Crystal & Space group & System & Theory & Result \\
\hline
Zr2Ni4GaSb & P-3m1 & (10-10) surface, 10.7 Å film & HSE03+SOC & density of states within about 0.2 eV of the Fermi level 0.525 states/eV per atom \\
Ta$_3$NbC$_2$N$_2$ & P$\bar{6}$m2 & (11$\bar{2}$0) surface plane, 6.0 Å film & DFT-PBEsol & density of states within about 0.2 eV of the Fermi level 0.652 states/eV per atom \\
CaRhBi & Pnma & (100) surface plane, 10.9 Å film & DFT-r2SCAN & density of states within about 0.2 eV of the Fermi level 0.467 states/eV per atom \\
AgCu9 & P4/mmm & - & r2SCAN+D3(BJ)-ATM & density of states within about 0.2 eV of the Fermi level 0.285 states/eV per atom \\
vanadium aluminum carbide (V$_2$AlC) & - & (11$\bar{2}$0)-oriented film, about 7 Å thick (on the ordered crystal's own axes) & HISS & density of states within about 0.2 eV of the Fermi level 0.350 states/eV per atom \\
Ti$_3$Se$_4$ & C2/m & - & optPBE-vdW & density of states within about 0.2 eV of the Fermi level 0.944 states/eV per atom \\
Fe$_6$Ga & R$\bar{3}$m & (0001) surface plane, 11.4 Å film & DFT-r2SCAN & density of states within about 0.2 eV of the Fermi level 0.519 states/eV per atom; spin polarisation near the Fermi level -32.82 %; largest spin moment on one atom 3.216 μB \\
W$_2$Co$_3$Ni$_3$ & R32 & - & DFT-PBEsol & density of states within about 0.2 eV of the Fermi level 0.743 states/eV per atom; shear modulus (Hill average) 79.10 GPa; Young's modulus (Hill average) 217.1 GPa; elastic constant C11 396.0 GPa; elastic constant C12 264.5 GPa; elastic constant C13 207.5 GPa \\